Computed values

Compound & Symmetry & System & Theory & Remark & Result \\
\hline
(100)-oriented V9Ir surface & C2/m & 18.0 Å film & DFT-r2SCAN & - & E_vac − E_F 3.84 eV \\
LiNi2IO6 & R3 & neutral Li vacancy, 40-atom cell, from the pure elements & DFT-PBEsol & - & formation energy E_f 3.84 eV \\
ScZrN & P3m1 & substitutional O impurity at the N site, 1 in 9 & DFT-HSE06 & - & substitution energy -1.75 eV \\
NaMg2AlS4 & I-42m & substitutional Si impurity at the Al site, 1 in 8 & DFT-PBEsol & doubtful: the moment doesn't fit the electron count, so bands are partly filled on this k-mesh & net spin magnetisation per cell 0.750 μ_B; maximum local spin moment 0.167 μ_B \\
TaFeTe2 & P3m1 & sheet, 3 layers & HSE06+D3(BJ) & doubtful: the cells may be in different spin or electronic states, so their differences needn't come from the stated change & near-Fermi-level density of states (DOS, window half-width ≈ 0.2 eV) 0.152 states/eV per atom; spin polarization near E_F 8.85 %; maximum local spin moment 2.278 μ_B \\
(110)-oriented In2PSb surface & I-42d & 4.4 Å film & PET-OMat-S (machine-learned potential) & - & surface energy per unit area 0.35 J/m² \\
(010)-oriented CdSnAsSb surface & Cc & 9.0 Å film & DFT-PBEsol & - & surface energy per unit area 0.47 J/m² \\
HfZrSe3Te & P-3m1 & substitutional Br impurity at the Se site (site 1 of 3), 1 in 18 & rVV10 & - & near-Fermi-level density of states (DOS, window half-width ≈ 0.4 eV) 0.313 states/eV per atom \\
(010)-oriented MnRh6Al5 surface & Cmmm & 18.9 Å film & DFT-r2SCAN & - & net magnetic moment μ 0.40 μB per atom \\
(010)-oriented AgTl2CrCl6 surface & C2/m & 6.9 Å film & HISS & - & IP 8.02 eV \\
(110)-oriented LaY4Au5 surface & P4/mmm & 7.5 Å film & DFT-HSE06 & - & calculated bandgap 0.00 eV \\
(001)-oriented Mo2VO6 surface & P42/mnm & 4.2 Å film & DFT-r2SCAN & - & mean nearest-neighbour distance 1.817 Å; slab thickness between the outermost nuclei 3.526 Å; minimum atomic pair distance r_min 1.779 Å \\
Al3AsP2 & Cc & - & MACE-MPA-0 (machine-learned potential) & - & bulk modulus K 94 GPa \\
Ti2InN MAX phase & - & substitutional B impurity at the N site, 1 in 8 & DFT-HSE06 & - & near-Fermi-level density of states (DOS, window half-width ≈ 0.4 eV) 0.384 states/eV per atom \\
Sr3Pt7Au2 & C2/m & neutral Pt-on-Au antisite, 36-atom cell, from the pure elements & DFT-HSE06 & doubtful: it includes the strain energy of another functional's geometry & formation energy E_f -0.09 eV \\
(010)-oriented CdZn3S3Se surface & Cm & 9.8 Å film & DFT-HSE06 & - & IP 6.67 eV \\